Calculated properties

DFT (r2SCAN) run on β-Ga₂O₃ [C2/m], oxygen vacancy neighboring a lithium-for-gallium substitution (V_O–Li_Ga), on the Ga site with 4 O neighbours at a mean 1.84 Å and the O site with 3 Ga neighbours at a mean 1.91 Å, net spin 1 μB at charge +1 and 0 μB at charge 0 (remark: this method missed its lab check) finished: (+/0) donor level above the valence band = 0.24 eV, (+/0) donor level below the conduction band = 2.78 eV
PBEsol on r²SCAN+rVV10 geometries run on a shorted capacitor of polar (Pca21) HfO2 (001) between Cr(110) electrodes, 8 cation planes thick, bcc Cr strained to fit the film, abrupt single-domain model, polarization counted from cubic fluorite (remark: the same calculation in HSE06 missed its lab check; the electrode is strained by up to 5.4%; sensitive to spin) finished: EC − EF at the interface that the polarisation points away from = 1.41 eV, φBn at the interface where P points from the film into the electrode = 1.57 eV, Schottky barrier for holes ΦBp (P away from the contact) = 2.98 eV, Φp (P pointing toward the interface) = 2.82 eV
r²SCAN on HSE06 geometries run on C-type Y₂O₃, hydrogen interstitial neighboring a germanium-for-yttrium substitution (Hᵢ–Ge_Y), charge -1, spin 1/2, on the Y site with 6 O at a mean 2.28 Å, about C1 symmetry (remark: this charge is never the stable one) finished: spin population summed over all Ge atoms = 0.44 electrons, spin population summed over all H atoms = 0.14 electrons, spin population summed over all O atoms = 0.30 electrons, spin population summed over all Y atoms = 0.12 electrons
r²SCAN with semicore states run on amorphous In-Ga-Zn oxide (In:Ga:Zn = 1:4:1), In atom (bonded to 5 O at 2.03 to 2.18 Å), defect-free, quenched sample 6 (remark: such values missed their lab check, which had only other elements; a learned potential made the glass) finished: QCC C_Q for In-115 = 146 MHz
PBE0-D3(BJ) on r²SCAN+rVV10 geometries run on non-crystalline Al₂SiO₅, reaction Si-O + HCl → Si-Cl + H-O of one molecule with one Si-O bond, at one 1.57 Å bond picked for a low transition state, with the attacked Si bonded to 4 O, and the leaving O to 1 Si and 1 Al at an angle of 134° to the bond (remark: a learned potential made the glass; the attacked bond doesn't fully break) finished: calculated gamma-point energy gap of the simulation cell at the TS geometry = 5.95 eV, calculated product-state energy gap of the cell at the Gamma point = 6.54 eV
hybrid DFT (HSE06) run on ferroelectric orthorhombic HfO₂, zirconium-for-hafnium substitution neighboring a tantalum-for-hafnium substitution (Zr_Hf–Ta_Hf), charge 0, spin 1/2, about C1 symmetry, nucleus: Hf with 7 O at 2.04 to 2.25 Å, 3.52 Å from the atom with the most spin (remark: the electron may be partly the host's own) finished: net spin within the atom's Voronoi cell = 0.002 electrons, d-orbital spin population in the atom's PAW sphere = 0.001 electrons
DFT (r2SCAN) run on amorphous In₂O₃ (a-In₂O₃), In atom (bonded to 5 O; 3.99 Å from the defect) at an O vacancy (charge 0; the missing O was bonded to 4 In; nearest metals In at 1.7 Å, In at 2.2 Å, In at 2.3 Å, In at 2.6 Å and In at 3.8 Å) (remark: not checked against measurements; a learned potential made the glass; it may ionize in a larger cell; includes a lasting rearrangement of the glass; with the core hole its sign may differ) finished: ΔEB(In 1s, initial state) with respect to the pristine-film In average = 0.04 eV, initial-state In 1s core-level shift (CLS) from the same atom's binding energy in the pristine structure = -0.06 eV
ωB97M-V//ωB97X-D3(BJ) run on the gas-phase abstraction Ru(acac)3 + CH3 → Ru(CH3C(O)CHC(CH2)O)(acac)2 + CH4, acac: acetylacetonate finished: Eckart tunneling coefficient of the highest-lying transition state at 100 °C = 7.7, Eckart tunneling coefficient of the highest-lying transition state at 200 °C = 3.3, Eckart tunneling coefficient of the highest-lying transition state at 300 °C = 2.2, Eckart tunneling coefficient of the highest-lying transition state at 400 °C = 1.8
HSE06-D3(BJ)//r²SCAN+rVV10 with a CCSD(T) cluster correction run on α-cristobalite SiO₂(101) surface with 4.9 single silanol groups/nm², reaction O-H* + O-SiH2(NEt2)* → (O)2SiH2* + HNEt2 (later ligand exchange; following O-H* + SiH2(NEt2)2 → O-SiH2(NEt2)* + HNEt2; the grafted Si is bonded to one O of the surface), 1.63 nm² cell (remark: not checked against measurements) finished: reaction energy ΔE with the products at infinite separation = 0.20 eV, surface reaction energy before desorption of the gaseous product = -0.07 eV, gaseous product desorption energy = 0.27 eV
r²SCAN with HSE06 band edges run on tetragonal InAlP₂ [P-4m2], antimony-for-phosphorus substitution (Sb_P), in the growth that favours it most, with chemical potentials relative to the elements of 0 eV for Sb and -0.26 eV for P (remark: not checked against measurements) finished: defect formation energy ΔHD,q (q = 0, EF = EV) = 0.81 eV, midgap formation energy = 0.81 eV
LAK on r²SCAN geometries run on amorphous indium zinc oxide with an atomic In:Zn ratio of 5:1, In atom (bonded to 6 O; to 5 O without the defect; 3.32 Å from the defect) at an O vacancy holding two H (charge 0; as two H on metals; the missing O was bonded to 3 In; nearest metals In at 2.0 Å, In at 2.1 Å, In at 2.2 Å, In at 3.3 Å and Zn at 3.3 Å) (remark: such values missed their lab check, which had only other elements; a learned potential made the glass) finished: QCC C_Q for In-115 = -108 MHz
r²SCAN ΔSCF on r²SCAN+rVV10 geometries run on clean monoclinic ZrO₂(-111) surface, B atom (bonded to 3 F, and to O of the surface) of intact adsorbed BF3, coverage 0.75 per nm² (remark: its lab check passed, but had no case like this) finished: B 1s binding energy (referenced to the vacuum level of the adsorbate-free surface, calibrated to one measured line) = 198.98 eV